Calculated properties

| Compound | Symmetry | Case | Functional | {015} Wulff area fraction [%] |
|---|---|---|---|---|
| Cd4Ti8N7 | P-3m1 | face: (0 1 5) | PBEsol | 46 |